First-principles data

crystal & symmetry & case & theory & mean width of the phonons, as a share of their frequency, at 300 K by the Boltzmann equation in r2SCAN, with one element's mass changed [%] & share of the lattice thermal conductivity that is tunnelling between modes at 300 K by the Boltzmann equation in r2SCAN, with one element's mass changed [%] & share of the heat-carrying phonons' scattering that is by four-phonon collisions at 300 K by the Boltzmann equation in r2SCAN, with one element's mass changed [%] & free path beyond which half of the heat is carried at 300 K by the Boltzmann equation in r2SCAN, with one element's mass changed [nm] \\
\hline
HgGaSbTe & R3m & temperature: 300, mass of: Hg, mass: 69.7 & Boltzmann equation in r2SCAN, with Hg's mass set to 69.7 & 3.01 & 1.85 & 32.7 & 21.9 \\